First-principles data

With r2SCAN+rVV10, we obtain for the ZrCl4/β-Ga2O3(010) adsorption system, bare surface (not dissociated, surface concentration 0.73E14 cm-2) (remark: the surface is metastable, as it has a lower form; at best metastable, as a reacted form is lower in r2SCAN+rVV10; a bond of the surface opens) a shortest Cl_ads–Ga_surf bond distance of 2.26 angstrom, a shortest Zr_ads–O_surf bond distance of 2.08 angstrom and a largest adsorption-induced change in Zr-Cl bond length of 0.396 angstrom.